Calculated properties

Ba2Cu2FMgO5ScSeSr2Te(001) surface (P4/nmm)
functional: r²SCAN+rVV10
semilocal IP: 1.64 eV
CBM depth below vacuum (semi-local functional): 0.04 eV

Ca2HfO13Si3Y2(010) surface (P2_1/m)
functional: r²SCAN
semilocal IP: 6.33 eV
CBM depth below vacuum (semi-local functional): 0.66 eV

ZnAuF7 (Imma), (101) surface
functional: r²SCAN+rVV10
remark: from the mean of two faces 0.5 eV apart; a learned potential puts a cut that couldn't be used 0.09 J/m² lower
semilocal IP: 9.91 eV
CBM depth below vacuum (semi-local functional): 8.26 eV

BeGeTeO6 (P42nm), (110) surface
functional: r²SCAN+rVV10
remark: about 0.7 eV more on a face of like energy
semilocal IP: 8.04 eV
CBM depth below vacuum (semi-local functional): 5.63 eV

BaNa2O2(0001) surface (P-3m1)
functional: r²SCAN+rVV10
remark: about 0.4 eV more on a face of like energy
semilocal IP: 2.95 eV
CBM depth below vacuum (semi-local functional): -0.42 eV

Ba3O9RaSr(001) surface (I4mm)
functional: r²SCAN
semilocal IP: 4.48 eV
CBM depth below vacuum (semi-local functional): 2.09 eV

ordered W0.5Mo0.5O3(001) surface (P2_1/m)
functional: r²SCAN+U+rVV10
semilocal IP: 8.86 eV
CBM depth below vacuum (semi-local functional): 6.89 eV

wurtzite MgTe(10-10) surface, atoms: as cut
functional: r²SCAN
semilocal IP: 5.25 eV
CBM depth below vacuum (semi-local functional): 2.10 eV

I4PdRbTl(010) surface (Pmmm), against: TiO2
functional: r²SCAN+rVV10
remark: about 0.5 eV more on a face of like energy
semilocal IP: 5.31 eV
CBM depth below vacuum (semi-local functional): 4.37 eV

S7SeSi2W2(010) surface (Pc), against: water
functional: r²SCAN+rVV10
semilocal IP: 5.66 eV
CBM depth below vacuum (semi-local functional): 3.65 eV

BiF8Ga(100) surface (C2/m)
functional: r²SCAN+rVV10
semilocal IP: 10.41 eV
CBM depth below vacuum (semi-local functional): 8.00 eV

Cd7Cl2S6(001) surface (P-4m2)
functional: r²SCAN+rVV10
semilocal IP: 7.22 eV
CBM depth below vacuum (semi-local functional): 5.48 eV

TlGa5O8F2 (C2/m), (001) surface
functional: r²SCAN+rVV10
semilocal IP: 10.09 eV
CBM depth below vacuum (semi-local functional): 8.57 eV

As2GeO7(110) surface (P-1)
functional: r²SCAN+rVV10
semilocal IP: 9.85 eV
CBM depth below vacuum (semi-local functional): 6.31 eV

BaGeN2 (Cmce), (010) surface
functional: r²SCAN+rVV10
semilocal IP: 2.07 eV
CBM depth below vacuum (semi-local functional): -0.64 eV

LiTlCa2O4 (I4/mmm), (100) surface, against: TiO2
functional: r²SCAN+rVV10
remark: the crystal distorts in a learned potential
semilocal IP: 4.35 eV
CBM depth below vacuum (semi-local functional): 3.25 eV

CoLiMgO3(131) surface (C2/m)
functional: r²SCAN+rVV10
semilocal IP: 4.63 eV
CBM depth below vacuum (semi-local functional): 2.66 eV

Ba2O7Ta2(010) surface (Cmcm)
functional: r²SCAN
semilocal IP: 7.38 eV
CBM depth below vacuum (semi-local functional): 3.87 eV

F8InNb(001) surface (P1)
functional: r²SCAN+rVV10
remark: from the mean of two unlike faces
semilocal IP: 9.62 eV
CBM depth below vacuum (semi-local functional): 4.86 eV

As3Cs3Mg2Zn(001) surface (Pmmn)
functional: r²SCAN+rVV10
semilocal IP: 1.33 eV
CBM depth below vacuum (semi-local functional): 0.27 eV

Rb11SbTe4 (I4/m), (211) surface
functional: r²SCAN+rVV10
semilocal IP: 2.10 eV
CBM depth below vacuum (semi-local functional): 1.18 eV

BBaNO(11-20) surface (R3c)
functional: r²SCAN
remark: a learned potential puts a cut that couldn't be used 0.08 J/m² lower
semilocal IP: 2.12 eV
CBM depth below vacuum (semi-local functional): -1.17 eV

O14Ta3Tl3Zn2(11-20) surface (R-3m)
functional: r²SCAN+rVV10
remark: from the mean of two faces 0.8 eV apart; a learned potential puts a cut that couldn't be used 0.13 J/m² lower; the crystal distorts in a learned potential
semilocal IP: 8.01 eV
CBM depth below vacuum (semi-local functional): 7.08 eV

Mg2CdTe3 (Pnnm), (001) surface
functional: r²SCAN+rVV10
semilocal IP: 5.81 eV
CBM depth below vacuum (semi-local functional): 3.48 eV